DFT results

compound	space group	theory	distance to the next valence band [eV]
C10H6N2O4Se2	P21/c	r²SCAN+rVV10	0.00
CuHgSBr	Pbam	r²SCAN	0.00
Rb3Nd2AcSe6	C2/m	r²SCAN+rVV10	0.00
CaIn2O4	Fd-3m	r²SCAN	0.00